crystal; case; functional; spin population summed over all Al atoms [electrons]; spin population summed over all O atoms [electrons]; spin population summed over all P atoms [electrons]
corundum (Al2O3); phosphorus substitutional on oxygen, charge 0, spin 1/2, about C2 symmetry; HSE06; 0.10; 0.26; 0.64